Calculated properties

In<sub>3</sub>P<sub>2</sub>As (Imm2, orthorhombic); LDA (remark: doubtful: it includes the strain energy of another functional's geometry); heat of formation: -0.20 eV per atom